Crystal  Symmetry  System  Method  Remark  Transition-state energy for splitting N2 in RPBE [eV]
Hf4CuSi4  C2/m  (11-2) surface  RPBE  on (11−2), next to Hf and Si, at a higher saddle than the lowest, with the bond at 1.31 Å  0.667
B2 ScZn(110) surface  -  -  RPBE  on (110), next to Sc and Zn, at a higher saddle than the lowest, with the bond at 1.98 Å  0.161